{"formula": "cubic Cu3 O4 Sr1", "sg": "#223", "case": "substitutional Sb on the Cu site (SbCu), 1 out of 12", "xc": "hybrid DFT (HSE06)", "density of states within about 0.4 eV of the Fermi level [states/eV per atom]": 0.245}
{"formula": "cubic Nb3 Te1", "sg": "#223", "case": "substitutional Al on the Nb site (AlNb), 1 out of 24", "xc": "rev-vdW-DF2", "density of states within about 0.4 eV of the Fermi level [states/eV per atom]": 0.577}
{"formula": "tetragonal La1 Pd6 Zr1", "sg": "#123", "case": "neutral vacancy on the Pd sublattice (VPd) (next to 8 Pd and 4 Zr), cell size N_atoms = 32", "xc": "DFT-PBEsol", "density of states within about 0.4 eV of the Fermi level [states/eV per atom]": 0.201}
{"formula": "rhombohedral C7 Hf2 Zr5", "sg": "#166", "case": "neutral vacancy on the Zr sublattice (VZr) (site 1 of 3), cell size N_atoms = 42", "xc": "DFT-PBEsol", "density of states within about 0.4 eV of the Fermi level [states/eV per atom]": 0.279}
{"formula": "triclinic Al2 As3 Ga6 N5", "sg": "#1", "case": "neutral vacancy on the N sublattice (VN) (site 1 of 5), cell size N_atoms = 32", "xc": "DFT (r2SCAN)", "density of states within about 0.4 eV of the Fermi level [states/eV per atom]": 0.106}
{"formula": "monoclinic Co1 Sc1 Si2 Zr1", "sg": "#12", "case": "neutral vacancy on the Zr sublattice (VZr), cell size N_atoms = 30", "xc": "optB88-vdW", "density of states within about 0.4 eV of the Fermi level [states/eV per atom]": 0.642}
{"formula": "cubic In6 Zr1", "sg": "#225", "case": "neutral H interstitial defect (Hᵢ), cell size N_atoms = 28", "xc": "MS-B86bl", "density of states within about 0.4 eV of the Fermi level [states/eV per atom]": 0.512}
{"formula": "hexagonal P1 Sb2 Sc6", "sg": "#189", "xc": "r²SCAN+rVV10", "density of states within about 0.4 eV of the Fermi level [states/eV per atom]": 1.052}